First-principles data

* TiPt2S2Se4, sheet, -2% uniaxial strain along a shortest lattice vector: SCAN (remark: doubtful) conduction-band effective mass 0.42 m0